Simulation summary

Formula; System; Functional; Remark; Result
bare GaN(10-10); "C atom (bonded to 3 H and Al; one of 2 alike) of intact adsorbed AlMe2(OiPr), coverage 1.01 per nm²"; r2SCAN ΔSCF on r2SCAN+rVV10 geometries; "its lab check passed, but had no case like this; at best metastable, as a reacted form is lower"; BE(C 1s) relative to E_vac of the surface prior to adsorption (single-line experimental calibration) 287.77 eV
β-Si3N4(0001) with 6.0 OH and 6.0 NH per nm²; "C atom (in C11H24HfN3; bonded to 3 H and N; one of 6 alike) of reacted HfCp(NMe2)3 (turned into C11H24HfN3 (with H from the slab, on O)), coverage 0.67 per nm²"; PBEsol ΔSCF on r2SCAN+rVV10 geometries; "its lab check passed, but had no case like this; the surface is metastable, as it has a lower form; other products may be lower"; BE(C 1s) relative to E_vac of the surface prior to adsorption (single-line experimental calibration) 290.68 eV
hydroxylated (0001) surface of wurtzite ZnO with 5.6 bridging OH groups per nm²; "C atom (in C9H21O3Ti; bonded to H, O and 2 C; C-O 1.41 Å, C-C 1.52 Å; one of 2 alike) of the adsorbed product of the step O-H* + Ti(OiPr)4 → O-Ti(OiPr)3* + iPrOH, surface coverage 0.92 nm⁻²"; HSE06 ΔSCF on r2SCAN+rVV10 geometries; "its lab check passed, but had no case like this; the slab has an unscreened polarization field; the slab's own field lowers the top's lines by roughly 0.2 eV against the substrate's; the product may have lower forms"; BE(C 1s) relative to E_vac of the surface prior to adsorption (single-line experimental calibration) 289.07 eV
clean Ru(0001); C atom (bonded to H, 2 C and Pt) of intact adsorbed Pt(MeCp)Me3, surface coverage 0.99 nm⁻²; r2SCAN ΔSCF on r2SCAN+rVV10 geometries; "its lab check passed, but had no case like this; partly dissociated, with a bond stretched by over 18%; at best metastable, as a reacted form is lower"; C 1s binding energy (referenced to the Fermi level, calibrated to one measured line) 283.82 eV
aminated monoclinic HfO2(001) with 3.8 × 10¹⁴ cm⁻² bridging NH2 and 3.8 × 10¹⁴ cm⁻² bridging OH; C atom (bonded to 3 H and C) of intact adsorbed EtOH, surface coverage 0.95 nm⁻²; HSE06 ΔSCF on r2SCAN+rVV10 geometries; "its lab check passed, but had no case like this; the surface is metastable, as it has a lower form"; BE(C 1s) relative to E_vac of the surface prior to adsorption (single-line experimental calibration) 290.51 eV
clean Al(111); C atom (bonded to O and 2 C) of intact adsorbed hexafluoroacetylacetone (enol), surface coverage 0.91 nm⁻²; RPBE ΔSCF on r2SCAN+rVV10 geometries; its lab check passed, but had no case like this; C 1s binding energy (referenced to the Fermi level, calibrated to one measured line) 285.93 eV
hydroxylated hexagonal La2O3(0001), with 10.0 OH per nm²; "C atom (in C8H20N2OTa; bonded to 2 H, N and C; one of 2 alike) of the adsorbed product of the step O-Ta(NtBu)(NEt2)2* + H2O → O-Ta(NtBu)(NEt2)(OH)* + HNEt2 (earlier: Ta(NtBu)(NEt2)3 binds at O-H and loses NEt2 as HNEt2), coverage 0.83 per nm²"; PBEsol ΔSCF on r2SCAN+rVV10 geometries; "its lab check passed, but had no case like this; one of several forms of this termination; the surface is metastable, as it has a lower form; the product may have lower forms; a little less sure, as it converged slowly"; BE(C 1s) relative to E_vac of the surface prior to adsorption (single-line experimental calibration) 289.39 eV
α-quartz SiO2(10-10) with 7.6 vicinal silanols per nm²; "C atom (in C2H8N, which has no bond to the surface; bonded to 3 H and N; one of 2 alike) of reacted HNMe2 (turned into C2H8N (with H from the slab, with no bond to the surface)), coverage 0.76 per nm²"; r2SCAN ΔSCF on r2SCAN+rVV10 geometries; "its lab check passed, but had no case like this; other products may be lower"; BE(C 1s) relative to E_vac of the surface prior to adsorption (single-line experimental calibration) 292.60 eV
clean Cu(110); "C atom (in C2H5Zn; bonded to 3 H and C) of the adsorbed product of the step ZnEt2 → ZnEt* + Et*, surface coverage 0.93 nm⁻²"; PBEsol ΔSCF on r2SCAN+rVV10 geometries; "its lab check passed, but had no case like this; the product may have lower forms"; C 1s binding energy (referenced to the Fermi level, calibrated to one measured line) 284.25 eV
adsorbate-free cubic-phase TaN(100) with structural distortion; "C atom (bonded to 3 H and Pt; C-Pt 2.03 Å) of intact adsorbed Pt(MeCp)Me3, surface coverage 0.65 nm⁻²"; RPBE ΔSCF on r2SCAN+rVV10 geometries; "its lab check passed, but had no case like this; the thin slab distorts; the surface is metastable, as it has a lower form; partly dissociated, with a bond stretched by over 18%; the slab is probably too thin, so it may be 0.4 eV off"; C 1s binding energy (referenced to the Fermi level, calibrated to one measured line) 284.61 eV
bare (100) face of diamond, reconstructed 2×1 with symmetric dimers; "surface C atom (bonded to 3 C, and to C of the adsorbate; 0.1 Å above the adsorbate-free surface's top heavy atom) beside reacted Hf(NMe2)4 (split into C8H23HfN4 (on C) and H (on C)), surface coverage 0.99 nm⁻²"; r2SCAN ΔSCF on r2SCAN+rVV10 geometries; "its lab check passed, but had no case like this; other products may be lower"; "BE(C 1s) relative to E_vac of the surface prior to adsorption (single-line experimental calibration) 290.73 eV; C 1s CLS relative to the substrate component -0.22 eV; C 1s core-level shift excluding final-state screening, relative to the same line of the substrate -0.23 eV; relaxation contribution to the C 1s chemical shift with respect to the substrate peak 0.01 eV"
hydroxylated anatase TiO2(001) surface (4.7 terminal OH/nm²); "C atom (in C4H12NSi; bonded to 2 H, N and C; one of 2 alike) of the adsorbed product of the step O-H* + SiH2(NEt2)2 → O-SiH2(NEt2)* + HNEt2, surface coverage 0.78 nm⁻²"; PBEsol ΔSCF on r2SCAN+rVV10 geometries; "its lab check passed, but had no case like this; the real surface's full reconstruction is left out; the product may have lower forms"; BE(C 1s) relative to E_vac of the surface prior to adsorption (single-line experimental calibration) 290.60 eV
a-Al2O3 (7.2 OH/nm²); "C atom (in C2H6Al; bonded to 3 H and Al; one of 2 alike) of the adsorbed product of the step O-H* + AlMe3 → O-AlMe2* + CH4, surface coverage 0.90 nm⁻²"; HSE06 ΔSCF on r2SCAN+rVV10 geometries; "its lab check passed, but had no case like this; one small patch, and a learned potential made the glass; the surface is metastable, as it has a lower form; the product may have lower forms"; BE(C 1s) relative to E_vac of the surface prior to adsorption (single-line experimental calibration) 288.70 eV
a-InGaZnO4 (6.9 OH/nm²); C atom (bonded to H and 2 C, and to Zn of the surface) of intact adsorbed Pt(MeCp)Me3, surface coverage 0.86 nm⁻²; HSE06 ΔSCF on r2SCAN+rVV10 geometries; "its lab check passed, but had no case like this; one small patch, and a learned potential made the glass; the surface is metastable, as it has a lower form; partly dissociated, with a bond stretched by over 18%; a bond of the surface opens"; BE(C 1s) relative to E_vac of the surface prior to adsorption (single-line experimental calibration) 288.90 eV
bare GaAs(110); "C atom (bonded to 3 H and Si; one of 2 alike) of intact adsorbed SiMe2(NMe2)2, coverage 0.74 per nm²"; HSE06 ΔSCF on r2SCAN+rVV10 geometries; its lab check passed, but had no case like this; BE(C 1s) relative to E_vac of the surface prior to adsorption (single-line experimental calibration) 289.57 eV
bare bixbyite In2O3(111); C atom (bonded to 2 H, C and S) of intact adsorbed EtSH, coverage 0.56 per nm²; r2SCAN ΔSCF on r2SCAN+rVV10 geometries; "its lab check passed, but had no case like this; at best metastable, as a reacted form is lower"; BE(C 1s) relative to E_vac of the surface prior to adsorption (single-line experimental calibration) 291.27 eV
silicon (100) surface in the 2×1 reconstruction with one fluorine atom bonded to each dimer atom; "C atom (in C2H6N; bonded to 3 H and N; one of 2 alike) of reacted HfCp(NMe2)3 (split into C9H17FHfN2 (with F from the slab, with no bond to the surface) and C2H6N (on Si)), surface coverage 0.85 nm⁻²"; HSE06 ΔSCF on r2SCAN+rVV10 geometries; "its lab check passed, but had no case like this; other products may be lower"; BE(C 1s) relative to E_vac of the surface prior to adsorption (single-line experimental calibration) 291.16 eV
bare Mo(110); "C atom (in C2H6FSi; bonded to 3 H and Si) of reacted SiMe3F (split into C2H6FSi (on Mo) and CH3 (on Mo)), coverage 0.89 per nm²"; r2SCAN ΔSCF on r2SCAN+rVV10 geometries; "its lab check passed, but had no case like this; other products may be lower"; C 1s binding energy (referenced to the Fermi level, calibrated to one measured line) 284.30 eV
clean TiN(100); "C atom (in C4H12HfN2; bonded to 3 H and N; C-N 1.46 Å; one of 3 alike) of the adsorbed product of the step Hf(NMe2)3* → Hf(NMe2)2* + NMe2* (earlier: Hf(NMe2)4 dissociates at its bond to NMe2), surface coverage 0.86 nm⁻²"; r2SCAN ΔSCF on r2SCAN+rVV10 geometries; "its lab check passed, but had no case like this; the program warned about the relaxation's electronic state; the product may have lower forms"; C 1s binding energy (referenced to the Fermi level, calibrated to one measured line) 286.43 eV
clean Co(0001); "C atom (bonded to 3 H and C; one of 3 alike) of intact adsorbed NEt3, surface coverage 1.19 nm⁻²"; r2SCAN ΔSCF on r2SCAN+rVV10 geometries; "its lab check passed, but had no case like this; the hole is probably overscreened in this small cell"; C 1s binding energy (referenced to the Fermi level, calibrated to one measured line) 284.73 eV
beta-Ga2O3 (010) (clean surface); C atom (bonded to H, O and 2 C) of intact adsorbed iPrOH, surface coverage 0.73 nm⁻²; PBEsol ΔSCF on r2SCAN+rVV10 geometries; "its lab check passed, but had no case like this; the surface is metastable, as it has a lower form"; BE(C 1s) relative to E_vac of the surface prior to adsorption (single-line experimental calibration) 292.62 eV
clean Rh(111); "C atom (in C3NiO3; bonded to O and Ni, and to Rh of the surface; one of 2 alike) of the adsorbed product of the step Ni(CO)4 → Ni(CO)3* + CO*, surface coverage 1.01 nm⁻²"; RPBE ΔSCF on r2SCAN+rVV10 geometries; "its lab check passed, but had no case like this; the product may have lower forms"; C 1s binding energy (referenced to the Fermi level, calibrated to one measured line) 285.60 eV
hydroxylated monoclinic ZrO2 (-111) facet with 4.5 μ-OH groups per nm²; C atom (bonded to 2 H, C and Ru) of intact adsorbed RuCpEt(CO)2, surface coverage 0.75 nm⁻²; HSE06 ΔSCF on r2SCAN+rVV10 geometries; its lab check passed, but had no case like this; BE(C 1s) relative to E_vac of the surface prior to adsorption (single-line experimental calibration) 289.28 eV
Ir(111), with a quarter layer of O in fcc hollows (2×2); "C atom (bonded to 2 H, N and C; one of 2 alike) of intact adsorbed HNEt2, coverage 0.98 per nm²"; PBEsol ΔSCF on r2SCAN+rVV10 geometries; its lab check passed, but had no case like this; C 1s binding energy (referenced to the Fermi level, calibrated to one measured line) 285.05 eV